Y3Pt4Si4 in Immm | r²SCAN | states at Fermi level with spin-orbit coupling 0.56 per eV per atom | cohesive energy with spin-orbit coupling 5.89 eV/atom
AcIrBeN in P4/nmm | r²SCAN | states at Fermi level with spin-orbit coupling 0.33 per eV per atom
Sn5TeSe5 in C2/m | r2SCAN+rVV10 | states at Fermi level with spin-orbit coupling 0.42 per eV per atom
orthorhombic LaRe2Si2 in Imma, orthorhombic | r²SCAN | states at Fermi level with spin-orbit coupling 0.32 per eV per atom
Ca7Ni4Sn13 in P4/m | r²SCAN | states at Fermi level with spin-orbit coupling 0.42 per eV per atom
cubic TiV4W in F-43m, cubic | r²SCAN | states at Fermi level with spin-orbit coupling 1.47 per eV per atom | cohesive energy with spin-orbit coupling 5.14 eV/atom
monoclinic NbWS4 in Pm, monoclinic | r2SCAN+rVV10 | states at Fermi level with spin-orbit coupling 0.38 per eV per atom | cohesive energy with spin-orbit coupling 5.54 eV/atom
rhombohedral Zr2AuAl3 in R-3m, rhombohedral | r²SCAN | states at Fermi level with spin-orbit coupling 0.50 per eV per atom